With DFT-HSE06, we obtain for TaMn2Ga (space group P4/mmm) a density of electronic states g(E) within roughly 0.2 eV on either side of the Fermi level of 0.387 states/eV per atom, a spin polarization P close to the Fermi level of -2.09 % and a largest atomic spin magnetic moment of 3.428 μB.

Calculations on La3NiN3 (space group P4/mmm) with vdW-DF-C09 yield a V/N of 17.2 Å³ per atom.